La2Ir4Sn3Ge in P-4m2, neutral iridium self-interstitial (Ir_i), 30-atom cell by DFT (r2SCAN) → D(E) averaged from about 0.4 eV below to about 0.4 eV above E_F 0.472 states/eV per atom
rock-salt ZrN in Fm-3m, O substituting for N, 1 in 16 by r2SCAN+rVV10 → D(E) averaged from about 0.4 eV below to about 0.4 eV above E_F 0.311 states/eV per atom
WSSe in Pnnm by HSE06+D3 → median optical transition energy 5.471 eV
GaAl2Te3 in C2/m by TASK → calculated band gap E_g 2.27 eV
Ag2Cu5 (0001) in R-3m, 14.8 Å film by DFT (PBEsol) → D(E) averaged from about 0.2 eV below to about 0.2 eV above E_F 0.309 states/eV per atom
Co5Pd (110) in P4/mmm, 5.4 Å film by AM05 → work function φ 4.58 eV
BiSb3SeTe5 in Cm by r2SCAN+D4 → m_h* (harmonic average over directions) 0.109 m₀
palmierite-type Ba3Nb2O8 in R-3m, Sr substituting for Ba (4-fold site), 1 in 6 by DFT-LDA (remark: doubtful: it includes the strain energy of another functional's geometry) → substitutional energy 0.05 eV
TiPd3Zn2 in P4/mmm, neutral Ti vacancy, 24-atom cell, from the pure elements by MACE-MPA-0 (machine-learned potential) → formation energy 2.02 eV
Pb4SSe2Te (11-20) in R3m, 8.7 Å film by hybrid DFT (HSE06) → γ_surf 0.23 J m-2
rhombohedral perovskite lanthanum gallate, silver-for-gallium substitution (AgGa), 1 in 8 by DD-RSH-CAM → calculated energy of the lowest unoccupied state relative to the highest occupied state 3.658 eV, total spin moment m_s of the cell 2 μ_B, highest spin moment of any atom 0.912 μ_B
strontium metatantalate, slab cut parallel to the (010) plane, about 8 Å thick (on the ordered crystal's own axes), with Sb for the outermost Ta by DFT (PBEsol) → E_vac − E_CBM 4.06 eV
MgScRhIn3 in Pmma, La substituting for Sc, 1 in 4 by DFT (PBEsol) → D(E) averaged from about 0.4 eV below to about 0.4 eV above E_F 0.374 states/eV per atom
RbICl in P-1, calcium-for-rubidium substitution (CaRb), 1 in 10 by DFT-LDA (remark: doubtful: it includes the strain energy of another functional's geometry) → substitutional energy -1.32 eV
Mg3ZnHf4N8 in C2 by DFT (PBEsol) (remark: doubtful: it relaxed to a cell whose proportions differ from the given one's by over 8%) → m_h* (harmonic average over directions) 1.546 m₀, median optical transition energy 6.113 eV, enthalpy of mixing ΔH_mix from the I-42d end members ZnHfN2 and MgHfN2 1.039 meV atom⁻¹
AlHfNbO6 (100) in P4_2nm, 4.7 Å film by rMS-RPBEl → E_vac − E_CBM 3.80 eV
Zn6S2Te3Se in P1 by hybrid DFT (HSE06) → density 5.145 g/cm3, average nearest-neighbor distance ⟨d_NN⟩ 2.443 angstrom, lattice parameter along the a axis 7.121 angstrom, cell length b 7.137 angstrom, c-axis lattice parameter 7.137 angstrom, average distance d_avg from Se to the 4 nearest atoms 2.494 angstrom
Sc3CAs in Cmcm, lanthanum-for-scandium substitution (LaSc) (14-fold site), 8.33% La by AM05 → D(E) averaged from about 0.4 eV below to about 0.4 eV above E_F 0.798 states/eV per atom
SnPt4S10 in P-1, indium-for-platinum substitution (InPt) (site 2 of 2), 1 in 8 by DFT-LDA (remark: doubtful: it includes the strain energy of another functional's geometry) → substitutional energy 0.48 eV
Mn4Co2SnSi in P-4m2 by DFT (PBEsol) (remark: doubtful) → atomic volume 11.8 Å^3/atom
VWRu, slab cut parallel to the (100) plane, about 8 Å thick by DFT (PBEsol) → D(E) averaged from about 0.2 eV below to about 0.2 eV above E_F 0.990 states/eV per atom
ZrFeCo4 in F-43m, neutral iron-on-cobalt antisite (FeCo), 24-atom cell by DFT (r2SCAN) → average outward breathing displacement of the defect's nearest neighbours -0.002 angstrom, greatest distance moved by any host atom 0.027 angstrom
IrRh4 (10-11) in R-3m, 9.3 Å film by DFT (r2SCAN) → D(E) averaged from about 0.2 eV below to about 0.2 eV above E_F 1.331 states/eV per atom
Nb8Cu3NiAl12 in R-3m by SOGGA (remark: doubtful: it includes the strain energy of another functional's geometry) → enthalpy of mixing ΔH_mix from the R-3m end members Nb2CuAl3 and Nb2NiAl3 0.387 meV atom⁻¹
Nb3VTe8, antimony-for-tellurium substitution (Sb_Te) (next to 2 Nb and 1 V) in a sheet, 4.17% Sb by DFT (r2SCAN) (remark: not the ground state) → work function φ 4.85 eV
RbCrF6 (11-20) in R-3, 7.5 Å film by rMS-RPBEl → E_vac − E_CBM 7.18 eV
Hf2TiGeO8 in P2/m, neutral fluorine interstitial (F_i), 24-atom cell, from the pure elements by hybrid DFT (HSE06) (remark: doubtful: it includes the strain energy of another functional's geometry) → formation energy 2.07 eV
In3GaSb4 in Pm-3m by SevenNet-0 (machine-learned potential) → atomic volume 27.9 Å^3/atom
Ti3W2Zn, slab cut parallel to the (110) plane, about 9 Å thick, with Hf for the outermost Ti by DFT (r2SCAN) → work function φ 4.52 eV
LaYCu2O4 (11-20) in P-3m1, 5.5 Å film by DFT (r2SCAN) → E_vac − E_CBM 1.53 eV
Pd2TlSe3 in P-3m1, lead-for-thallium substitution (PbTl), 1 in 6 by hybrid DFT (HSE06) → calculated energy of the lowest unoccupied state relative to the highest occupied state 0.000 eV
RuPt2Al4 in R-3m by PET-MAD-S 1.6 (machine-learned potential) → G_Hill 80.38 GPa, isotropic Young's modulus in the Voigt–Reuss–Hill (VRH) scheme 205.6 GPa, elastic stiffness c11 271.9 GPa, elastic stiffness c12 102.8 GPa, elastic stiffness c13 95.94 GPa, elastic stiffness c33 260.7 GPa